HSE06 predicts that a N–Ge defect pair (N$_{O}$–Ge$_{Zr}$) in monoclinic O$_{2}$Zr (charge 0, spin 1/2, on the O site with 3 Zr at a mean 2.09 Å, about C1 symmetry, nucleus: N with 1 Ge at 1.93 Å and 2 Zr at 2.25 to 2.28 Å, part of the defect and with the most spin) (remark: this charge is never the stable one) has a principal component of A(¹⁴N) with the smallest absolute value of -13.9 MHz, a ¹⁴N principal hyperfine coupling constant (middle by magnitude) of -14.2 MHz, a largest-magnitude principal component of the nitrogen-14 hyperfine interaction of 103 MHz and a core-polarization correction to the ¹⁴N Fermi-contact hyperfine coupling of -39.9 MHz.